Calculated properties

compound	space group	system	functional	remark	result
TiSn₃S₄TeSe₃	No. 8	-	TPSS	doubtful: it includes the strain energy of another functional's geometry	enthalpy of mixing ΔH_mix from the C2/m end members TiSn₃S₄Te₄ and TiSn₃S₄Se₄ 1.123 meV/atom
ordered TaAs₀.₅P₀.₅	No. 44	neutral phosphorus vacancy (V_{P}), relative to the pure elements, supercell of 36 atoms	PET-MAD-S 1.6 (machine-learned potential)	-	ΔEf 4.45 eV
antifluorite dipotassium sulfide(111)	-	17.0 Å thick film	PBE	-	electron affinity (EA) 1.11 eV
TaW	Cmmm	(100) surface, 9.7 Å film	r²SCAN	-	electron work function 3.97 eV
MnSe	C2/m	under +2% of biaxial strain in the (11-20) plane	BLYP	-	highest spin moment of any atom 4.281 Bohr magnetons
YTlGe(010)	No. 63	5.2 Å thick film	PBE	-	surface energy γ 0.91 J/m2
In₅GaTe₂Se₄	No. 8	-	PET-OMat-S+D3(BJ) (machine-learned potential)	-	cell volume per atom 30.3 A^3/atom
Al₂PN	-	2D slab	LDA	doubtful: it includes the strain energy of another functional's geometry	mixing energy relative to isostructural AlN and AlP sheets 179.4 meV/atom
SrI2	Pnma	(100) surface, 18.9 Å film	PBE+D3	-	electron affinity (EA) 2.43 eV
ordered Ga₀.₇₅Al₀.₂₅Sb	No. 156	arsenic atom occupying an antimony lattice site (As_{Sb}) (site 1 of 4), site fraction 1/16	PBE	-	calculated occupied-unoccupied gap 0.000 eV
WP2	C2/m	(100) surface, 14.8 Å film	PW91	-	electron work function 4.54 eV
Si₃CGe₂	No. 119	neutral carbon antisite on the silicon site (C_{Si}) (next to 4 Ge), relative to the pure elements, supercell of 30 atoms	PBEsol	-	ΔEf 1.15 eV
TaWCo₆	No. 187	-	PBEsol	doubtful: it includes the strain energy of another functional's geometry	E_form -0.16 eV/atom
Si3C2Ge	Pmm2	In substituting for Si (site 2 of 4), 1 in 12	PET-OMAD-S (machine-learned potential)	-	ΔE_sub 0.50 eV
bismuth monophosphide(112̄0)	No. 160	8.1 Å thick film	PET-OMAD-S (machine-learned potential)	-	surface energy γ 0.44 J/m2
PbSi₃C₃Sn	No. 6	-	r²SCAN	-	E_form 0.42 eV/atom
Nb₄C₄N	No. 8	-	LDA	doubtful: it includes the strain energy of another functional's geometry	E_form -0.32 eV/atom
WMnCo₂P₂(100)	No. 31	7.1 Å thick film	PBEsol	-	density of states N(E) averaged over approximately EF ± 0.2 eV 0.904 states/eV per atom; degree of spin polarisation around EF -5.22 %; highest spin moment of any atom 2.850 Bohr magnetons
RhCuAl4	I422	Au substituting for Rh, 1 in 4	rSCAN	-	density of states N(E) averaged over approximately EF ± 0.4 eV 0.364 states/eV per atom
Ta3Mo	P4/mmm	-	LDA	-	ρ 16.03 g/cm3; average nearest-neighbour interatomic distance 2.780 Å; average distance between Mo and its 8 nearest neighbours 2.780 Å; average distance between Ta and its 8 nearest neighbours 2.780 Å
TaMoN2	P-3m1	(10-10) surface, 4.9 Å film	PBE	-	electron work function 4.65 eV
HfTiSiGe	No. 1	neutral titanium antisite on the germanium site (Ti_{Ge}) (next to 4 Hf, 2 Si and 3 Ti), relative to the pure elements, supercell of 32 atoms	SevenNet-l3i5 (machine-learned potential)	-	ΔEf 1.69 eV
Sr₂ZrTiO₆(100)	No. 87	11.2 Å thick film	PBEsol	-	calculated Eg^dir 3.033 eV
carborundum	No. 119	boron atom occupying a carbon lattice site (B_{C}), +1% biaxial strain in the (001) plane, 1/27 doping	r²SCAN	doubtful: it includes the strain energy of another functional's geometry	ΔE_sub 2.53 eV
AuGaAl(110)	No. 99	10.8 Å thick film	PBEsol	-	density of states N(E) averaged over approximately EF ± 0.2 eV 0.311 states/eV per atom
aluminium nitride(110)	No. 216	9.3 Å thick film	PBEsol	-	surface energy γ 2.43 J/m2
magnesium germanium nitride	No. 156	neutral magnesium antisite on the germanium site (Mg_{Ge}), relative to the pure elements, supercell of 36 atoms	RPBE	doubtful: it includes the strain energy of another functional's geometry	ΔEf 0.40 eV
IrPd	P4/mmm	-	revTPSS	-	density of states N(E) averaged over approximately EF ± 0.4 eV 1.354 states/eV per atom; intraband plasma frequency ωp (isotropic average) 7.463 eV; Drude plasma frequency for light polarized in the basal plane 7.528 eV; c-axis Drude plasma frequency 7.331 eV; mean ρ0 × λ over crystal directions 5.004 10⁻¹⁶ Ω m²; ρλ figure of merit for basal-plane transport 5.080 10⁻¹⁶ Ω m²
Cd₄ZnS₃Se₂	No. 8	arsenic atom occupying a sulfur lattice site (As_{S}) (site 1 of 3), site fraction 1/9	r²SCAN	-	ΔE_sub 2.48 eV
2H-tungsten telluride	No. 194	2D slab, 1L	r²SCAN	-	electron affinity (EA) 3.60 eV
ordered Ge₀.₂₅Si₀.₇₅(112̄0)	No. 160	film thickness: 7.8 Å, termination: H	PW91	doubtful: it includes the strain energy of another functional's geometry	E_surf with the bulk solid and H₂ molecules as reference states 0.162 J/m2
AgGaNBr	No. 160	-	PBEsol	-	lattice parameter a 3.325 Å; lattice constant c 21.21 Å; ρ 6.660 g/cm3; average nearest-neighbour interatomic distance 2.158 Å; shortest nearest-neighbor distance 1.954 Å